Calculated properties

Calculations on Zr3SnO8 in P-1 with DFT (r2SCAN) yield an electronic permittivity of 4.71, a lowest optical vibration at Γ of 98 cm⁻¹ and a highest vibration at Γ, with the longitudinal shift of 792 cm⁻¹.

Calculations on Pb7MgZr8O24 in P1 with B3LYP yield an electronic permittivity of 4.81, a lowest optical vibration at Γ of 26 cm⁻¹ and a highest vibration at Γ, with the longitudinal shift of 787 cm⁻¹.

Calculations on monoclinic Sr2ScSbO6 with hybrid DFT (HSE06) yield an electronic permittivity of 3.71, a lowest optical vibration at Γ of 76 cm⁻¹ and a highest vibration at Γ, with the longitudinal shift of 789 cm⁻¹.

With DFT (r2SCAN), we obtain for α-strontium metagermanate an electronic permittivity of 2.88, a lowest optical vibration at Γ of 80 cm⁻¹ and a highest vibration at Γ, with the longitudinal shift of 895 cm⁻¹.

Calculations on orthorhombic lanthanum indium oxide in Pnma with DFT (r2SCAN) yield an electronic permittivity of 4.48, a lowest optical vibration at Γ of 75 cm⁻¹ and a highest vibration at Γ, with the longitudinal shift of 611 cm⁻¹.

Calculations on MgHfN2 in I41/amd with HSEsol yield an electronic permittivity of 7.00, a lowest optical vibration at Γ of 139 cm⁻¹ and a highest vibration at Γ, with the longitudinal shift of 746 cm⁻¹.

Calculations on Ba6Sc2Al4O15 in P2/c with DFT (r2SCAN) yield an electronic permittivity of 3.63, a lowest optical vibration at Γ of 41 cm⁻¹ and a highest vibration at Γ, with the longitudinal shift of 907 cm⁻¹.

Calculations on Ag2Ta4O11 in R-3c with DFT (r2SCAN) yield an electronic permittivity of 5.52, a lowest optical vibration at Γ of 45 cm⁻¹ and a highest vibration at Γ, with the longitudinal shift of 890 cm⁻¹.

With hybrid DFT (HSE06), we obtain for β-TaON in P21/c an electronic permittivity of 7.14, a lowest optical vibration at Γ of 132 cm⁻¹ and a highest vibration at Γ, with the longitudinal shift of 857 cm⁻¹.

With HSE06, on the structure from r2SCAN+U, we obtain for NiAsO3 in P1 an electronic permittivity of 3.85.

With hybrid DFT (HSE06), we obtain for MnGa2O4 in Fd-3m an electronic permittivity of 3.73, a lowest optical vibration at Γ of 138 cm⁻¹ and a highest vibration at Γ, with the longitudinal shift of 713 cm⁻¹.

Calculations on ordered AgCd0.5Zn1.5GaS4 in P1 with r2SCANh yield an electronic permittivity of 5.42, a lowest optical vibration at Γ of 43 cm⁻¹ and a highest vibration at Γ, with the longitudinal shift of 387 cm⁻¹.

With HSEsol, we obtain for LiSr4B3N6 in Im-3m an electronic permittivity of 3.81, a lowest optical vibration at Γ of 43 cm⁻¹ and a highest vibration at Γ, with the longitudinal shift of 1765 cm⁻¹.

Calculations on wolframite InTaO4 in P2/c with DFT (r2SCAN) yield an electronic permittivity of 4.50, a lowest optical vibration at Γ of 108 cm⁻¹ and a highest vibration at Γ, with the longitudinal shift of 817 cm⁻¹.

Calculations on Ca23ZnSn4O32 in Cmmm with r2SCANh yield an electronic permittivity of 3.24, a lowest optical vibration at Γ of 26 cm⁻¹ and a highest vibration at Γ, with the longitudinal shift of 598 cm⁻¹.

Calculations on wurtzite indium monophosphide in P63mc with HSE06+D3 yield an electronic permittivity of 8.63, a lowest optical vibration at Γ of 52 cm⁻¹ and a highest vibration at Γ, with the longitudinal shift of 359 cm⁻¹. Experiment gives InP (zincblende, F-43m) an electronic permittivity of 9.55.

With DFT (r2SCAN), we obtain for CaLu2O4 in Pnma an electronic permittivity of 3.99, a lowest optical vibration at Γ of 40 cm⁻¹ and a highest vibration at Γ, with the longitudinal shift of 660 cm⁻¹.

With HSE06, on the structure from r2SCAN, we obtain for BaNd2CoO5 in Immm an electronic permittivity of 4.24.

Calculations on Ca2SiB2O7 in P-421m with DFT (r2SCAN) yield an electronic permittivity of 2.99, a lowest optical vibration at Γ of 154 cm⁻¹ and a highest vibration at Γ, with the longitudinal shift of 1343 cm⁻¹.

Calculations on ordered Hf0.5Zr0.5O2 in P21/c with hybrid DFT (HSE06) yield an electronic permittivity of 4.21, a lowest optical vibration at Γ of 95 cm⁻¹ and a highest vibration at Γ, with the longitudinal shift of 795 cm⁻¹.

With hybrid DFT (HSE06), we obtain for Ti3W2O12 in Pbcn an electronic permittivity of 4.09, a lowest optical vibration at Γ of 50 cm⁻¹ and a highest vibration at Γ, with the longitudinal shift of 1067 cm⁻¹.

With hybrid DFT (HSE06), we obtain for Pr2Te4O11 in C2/c an electronic permittivity of 3.92, a lowest optical vibration at Γ of 33 cm⁻¹ and a highest vibration at Γ, with the longitudinal shift of 840 cm⁻¹.

With DFT (r2SCAN), we obtain for pyrochlore yttrium digermanate in Fd-3m an electronic permittivity of 4.08, a lowest optical vibration at Γ of 84 cm⁻¹ and a highest vibration at Γ, with the longitudinal shift of 753 cm⁻¹.

Calculations on yttrium vanadate (YVO4) in I41/amd with DFT (r2SCAN) yield an electronic permittivity of 3.96, a lowest optical vibration at Γ of 92 cm⁻¹ and a highest vibration at Γ, with the longitudinal shift of 967 cm⁻¹.

With DFT (r2SCAN), we obtain for lanthanum calcium oxoborate (Ca4LaO(BO3)3) in Cm an electronic permittivity of 3.05, a lowest optical vibration at Γ of 18 cm⁻¹ and a highest vibration at Γ, with the longitudinal shift of 1358 cm⁻¹.